Calculated properties

Formula  Symmetry  System  Theory  Remark  Magnetic moment per atom [Bohr magnetons per atom]
Bh CoPt  P-6m2  (11-20) surface, 6.7 Å film  GGA-PBE  -  1.2
corundum V2O3  R-3c  -  GGA-PBEsol  -  0.4
WV<sub>2</sub>MoO<sub>10</sub>  P-4, #81  nanosheet, layer number N = 1  vdW-DF-C09  -  0.1
Fe<sub>2</sub>PBr  P4mm, #99  nanosheet, layer number N = 1  rev-vdW-DF2  -  1.2
Li<sub>2</sub>Ga<sub>2</sub>TaVS<sub>8</sub>  C2/m, #12  -  GGA-PBE  -  0.1
tetrataenite (NiFe)  -  (1 1 0) face, 8.9 Å thick  GGA-PBEsol  -  1.7
L10 NiPt (1 1 0) surface  -  5.7 Å thick  GGA-PBEsol  -  0.5
Ta<sub>2</sub>NbCr<sub>3</sub>N<sub>6</sub>  P31m, #157  -  HSE06  -  0.4
MnZnCl4  C2/m  sheet, 1 layer  r2SCAN+rVV10  -  0.8
ordered MnSe<sub>0.5</sub>Te<sub>0.5</sub>  P4mm, #99  nanosheet, layer number N = 1  rev-vdW-DF2  -  0.7
TiTaO<sub>4</sub>  Cmmm, #65  -  GGA-PBEsol  -  0.1
FeCoO<sub>2</sub> (1 1 0) surface  P4/mmm, #123  4.2 Å thick  GGA-PBEsol  not the ground state  1.7